Computed values

Formula, Space group, Case, Method, Remark, Result
Ba5AgIn2, I4/mcm, -, r2SCAN meta-GGA, -, principal component of the electric field gradient at the silver site -5.80 ×10²¹ V/m²; principal component of the electric field gradient at the indium site 5.83 ×10²¹ V/m²; EFG asymmetry (In) 0.14; unsigned quadrupole coupling constant (QCC) of In 109 MHz; In NQR frequency ν_NQR (highest line) 18.1 MHz
alpha-PbO2-type SnO2, Pbcn, "interstitial Sn, in the growth that favours it most", r2SCAN with HSE06 band edges, further charges may be stable, midgap formation energy -0.72 eV
CuCoAlO4, P4122, -, r2SCAN meta-GGA, -, mean local plus induced spin moment per Cu atom 1.74 μB; mean local plus induced spin moment per Co atom 2.92 μB
Sc3AuN, C2/c, -, r2SCAN meta-GGA, -, principal component of the electric field gradient at the gold site -11.3 ×10²¹ V/m²; EFG asymmetry (Au) 0.02; unsigned quadrupole coupling constant (QCC) of Au 149 MHz; Au NQR frequency ν_NQR (highest line) 74.7 MHz